interstitial C near the interface of SiO2 on 4H-SiC(11-20), 0.9 Å into the amorphous SiO2 from interface 1, bonded to 1 C + 2 Si at charge +2, bonded to 1 C + 2 Si at charge -2 by hybrid DFT (HSE06) (remark: one site in one model; includes a wider rearrangement of the stack; the defect moves or rebonds away from this site; this method missed its lab check) → 0/-1 trap level above the valence band edge of 4H-SiC 2.43 eV, depth of the 0/-1 charge transition level below the conduction band edge of 4H-SiC 0.71 eV, ε(0/-1) − E_VBM, a-SiO2 4.81 eV, trap depth below the conduction band of amorphous SiO2, 0/-1 transition 2.66 eV